DFT results

Calculations on the reaction MoOCl4 → MoOCl3* + Cl* at a full inhibitor layer of (dimethylamino)trimethylsilane (bound by SiMe3(NMe2) → SiC5H14N* + ½ H2; 2.0 per nm²) on clean W(110) surface (1.48 nm² periodic slab, gas held at 10 Pa) with transition-state theory on rev-vdW-DF2//r2SCAN+rVV10 (remark: not checked against measurements; other bonds change too; the inhibitors move aside, over an unknown barrier; with estimated vibrations) yield a lg(k_rev/s⁻¹), T = 400 °C of 8.3.